Calculated properties

Within HISS, C on O's site with added H near the interface of amorphous Al2O3 on amorphous InGaZnO4 (1.2 Å into the amorphous InGaZnO4 from interface 1) (remark: one site in one model; includes a wider rearrangement of the stack; the passivant doesn't stay bonded at the defect; its depth differs with its charge; not checked against measurements) is found to have a hydrogen binding energy (positive when bound, relative to the free atom) for EF at the bottom of the conduction band of amorphous InGaZnO₄ of 2.80 eV.